Compound; Space group; Case; Theory; Remark; Result
CaCuNiTe₃; P3, No. 143; -; DFT-r2SCAN; -; calculated band gap Eg 0.00 eV
Sc2Pd3PtGa2; Pmc21; (010) surface; DFT-r2SCAN; -; surface energy σ 1.51 J m-2
TeO (tellurium(II) oxide); P2₁, No. 4; -; r2SCAN+rVV10; -; calculated minimum direct band gap 0.74 eV
I₂OW; R-3, No. 148; -; r2SCAN+rVV10; the magnetic order is undecided; magnetization M 0.08 μ_B/atom